## ReRu3 (P63/mmc, hexagonal), neutral missing rhenium atom, 24-atom supercell
DFT-PBEsol results
average outward relaxation of the first-neighbor shell around the defect: -0.009 angstrom
maximum atomic displacement in the host lattice: 0.044 angstrom

## Ti2TaNbSi8 (Cm), neutral Si vacancy (site 3 of 6), 24-atom cell
DFT-PBEsol results
average outward relaxation of the first-neighbor shell around the defect: -0.018 angstrom
maximum atomic displacement in the host lattice: 0.130 angstrom

## Li4Na2HgPb (P4/mmm, tetragonal), neutral antisite sodium on the lead sublattice, 32-atom supercell
DFT-r2SCAN results
average outward relaxation of the first-neighbor shell around the defect: 0.229 angstrom
maximum atomic displacement in the host lattice: 0.237 angstrom

## awaruite (Ni3Fe), neutral missing nickel atom, 32-atom supercell
DFT-PBE results
average outward relaxation of the first-neighbor shell around the defect: -0.028 angstrom
maximum atomic displacement in the host lattice: 0.062 angstrom

## CdHgSSe (R3m), neutral Hg-on-S antisite, 28-atom cell
DFT-PBEsol results
average outward relaxation of the first-neighbor shell around the defect: 0.307 angstrom
maximum atomic displacement in the host lattice: 0.467 angstrom

## Nb3Cl8 (triniobium octachloride) (P-3m1, trigonal), neutral missing chlorine atom (site 4 of 4), 44-atom supercell
PBE+D3(BJ) results
average outward relaxation of the first-neighbor shell around the defect: 0.037 angstrom
maximum atomic displacement in the host lattice: 0.110 angstrom

## TiTaNbC3 (P3m1, trigonal), neutral missing tantalum atom, 24-atom supercell
DFT-PBEsol results
average outward relaxation of the first-neighbor shell around the defect: 0.042 angstrom
maximum atomic displacement in the host lattice: 0.072 angstrom

## Hf3ZrTi2N6 (P-1), neutral Ti vacancy, 24-atom cell
DFT-r2SCAN results
average outward relaxation of the first-neighbor shell around the defect: 0.104 angstrom
maximum atomic displacement in the host lattice: 0.118 angstrom

## open-framework Si (Si24) (Cmcm), neutral Si vacancy (site 1 of 3), 36-atom cell
DFT-r2SCAN results
average outward relaxation of the first-neighbor shell around the defect: -0.096 angstrom
maximum atomic displacement in the host lattice: 0.334 angstrom

## ScRuP (P-62m, hexagonal), neutral antisite scandium on the ruthenium sublattice, 27-atom supercell
DFT-PBEsol results
average outward relaxation of the first-neighbor shell around the defect: 0.062 angstrom
maximum atomic displacement in the host lattice: 0.240 angstrom

## ThSb2 (Cmme), neutral Sb vacancy (5-fold site), under +1.5% of biaxial strain in the (110) plane, 24-atom cell
DFT-PBEsol results
average outward relaxation of the first-neighbor shell around the defect: 0.080 angstrom
maximum atomic displacement in the host lattice: 0.106 angstrom

## C15 ZrV2 (Fd-3m, cubic), neutral antisite vanadium on the zirconium sublattice, 24-atom supercell
DFT-r2SCAN results
average outward relaxation of the first-neighbor shell around the defect: -0.085 angstrom
maximum atomic displacement in the host lattice: 0.110 angstrom

## In3Al2P4Sb (P1, triclinic), neutral missing phosphorus atom (site 3 of 4), 30-atom supercell
DFT-PBEsol results
average outward relaxation of the first-neighbor shell around the defect: -0.303 angstrom
maximum atomic displacement in the host lattice: 1.398 angstrom

## MgCd2ZnS4 (Pm, monoclinic), neutral missing magnesium atom, -1.2% biaxial strain in the (001) plane ({10-10} of the parent hexagonal lattice), 32-atom supercell
DFT-PBEsol results
average outward relaxation of the first-neighbor shell around the defect: -0.090 angstrom
maximum atomic displacement in the host lattice: 0.260 angstrom

## Ga3PAsSb (P3m1, trigonal), neutral missing gallium atom (next to 3 As and 1 Sb), 24-atom supercell
DFT-PBE results
average outward relaxation of the first-neighbor shell around the defect: -0.280 angstrom
maximum atomic displacement in the host lattice: 0.432 angstrom

## titanium dioxide(B) (C2/m, monoclinic), neutral missing oxygen atom (site 2 of 4), 36-atom supercell
DFT-PBE results
average outward relaxation of the first-neighbor shell around the defect: 0.072 angstrom
maximum atomic displacement in the host lattice: 0.220 angstrom